First-principles data

Al1 O1 S1 Tl1 (space group Pca2_1, #29)
functional: r2SCAN+rVV10
conduction-band effective mass: 0.62 m₀

YZr2Co9 (space group R-3m)
functional: DFT-r2SCAN
total magnetic moment per atom: 0.96 μ_B/atom

Ge1 O4 Pb1 Sr1 (space group P2_12_12_1, #19)
functional: DFT-r2SCAN
mean Bader charge on strontium atoms: 1.65 e
mean Bader charge on lead atoms: 1.34 e
mean Bader charge on germanium atoms: 2.40 e
mean Bader charge on oxygen atoms: -1.35 e

LaMn6As4 (space group P-6m2)
functional: DFT-r2SCAN
lanthanum 5d density of states at the Fermi energy per eV per lanthanum atom: 0.30
lanthanum 4f density of states at the Fermi energy per eV per lanthanum atom: 0.068
manganese 3d density of states at the Fermi energy per eV per manganese atom: 0.45
arsenic 4s density of states at the Fermi energy per eV per arsenic atom: 0.011
arsenic 4p density of states at the Fermi energy per eV per arsenic atom: 0.11

Cu1 Na1 O4 Pt1 (space group Imma, #74)
functional: DFT-HSE06
calculated bandgap: 2.02 eV

Cr1 O4 Pd1 (space group C2/c, #15)
functional: DFT-r2SCAN
electron effective mass m_n* (density of states): 11 m₀
electron effective density of states (Nc) at room temperature: 8.8e+20 per cm³
E_CB2 − E_CB1: 0.00 eV
effective mass of a hole (m*_h): 2.0 m₀
m_h* (DOS): 8.2 m₀
N_v at room temperature: 5.9e+20 per cm³

Mg2Ni2RhZn5 (space group P4/mbm)
functional: DFT-r2SCAN
formation energy from the elements: -0.28 eV atom⁻¹

Na1 Nd1 S2 (space group R-3m, #166)
functional: r2SCAN shifted to the HSE06 gap
remark: 4f levels left out
optical absorption edge at 1 μm⁻¹ (direct transitions only): 3.72 eV
calculated absorption onset relative to the band gap: 0.66 eV
optical absorption edge at 10 μm⁻¹ (direct transitions only): 3.78 eV
α at 589 nm (direct transitions only): 0.00 per μm
theoretical maximum power conversion efficiency of a 0.5 μm thick solar cell from direct absorption: 0.4 %